Simulation summary

Formula	Symmetry	System	Functional	Result
In$_2$MgSr$_2$ (1 0 0)	P4/mbm, tetragonal	15.8 Å thick	vdW-DF2	near-Fermi-level density of states (DOS, window half-width ≈ 0.2 eV) 0.917 states/eV per atom
CuIr$_2$Nb	-	thin film exposing the (100) face, t$_{film}$ ≈ 8 Å, surface ∥ parent {110}_tet, Zn replacing the outermost Cu	rev-vdW-DF2	near-Fermi-level density of states (DOS, window half-width ≈ 0.2 eV) 0.928 states/eV per atom
tantalum dihydride (1 1 1)	Fm$\bar{3}$m, cubic	10.4 Å thick	TM	near-Fermi-level density of states (DOS, window half-width ≈ 0.2 eV) 0.458 states/eV per atom
Pd$_5$CoFe$_6$ (0 0 1)	Immm, orthorhombic	5.6 Å thick	r2SCAN meta-GGA	near-Fermi-level density of states (DOS, window half-width ≈ 0.2 eV) 0.735 states/eV per atom; spin polarization near E$_F$ -66.07 %; maximum site-projected spin moment 3.338 μB
Ag$_5$La$_4$Sr	-	thin film exposing the (110) face, roughly 8 Å in thickness, outermost Ag sites occupied by Zn	GGA-PBEsol	near-Fermi-level density of states (DOS, window half-width ≈ 0.2 eV) 1.235 states/eV per atom
SmTl	Pm-3m	(110) surface, 8.2 Å film	GGA-PBEsol	near-Fermi-level density of states (DOS, window half-width ≈ 0.2 eV) 5.293 states/eV per atom; spin polarization near E$_F$ 87.07 %; maximum site-projected spin moment 5.784 μB
Co$_4$ZrGe$_6$ (0 0 1)	I$\bar{4}$2m, tetragonal	4.3 Å thick	HSE06 hybrid DFT	near-Fermi-level density of states (DOS, window half-width ≈ 0.2 eV) 0.451 states/eV per atom
Al$_3$RuTa$_2$ (10$\bar{1}$0)	P6$_3$/mmc, hexagonal	13.3 Å thick	optB88-vdW	near-Fermi-level density of states (DOS, window half-width ≈ 0.2 eV) 0.639 states/eV per atom